Simulation summary

Q: What does r2SCAN give for interstitial Co in hexagonal La2O3 in P-3m1 (remark: this charge state isn't settled)?
A: The QTAIM charge of the Co atom with the defect in the +5 charge state is 1.56 e, the QTAIM charge of the Co atom with the defect in the +4 charge state is 1.60 e and the QTAIM charge of the Co atom with the defect in the -3 charge state is -0.54 e.